CoC6N6H3 (space group P-31m); DFT (r2SCAN) (remark: doubtful); hole mass (harmonic mean over directions): 3.804 m_e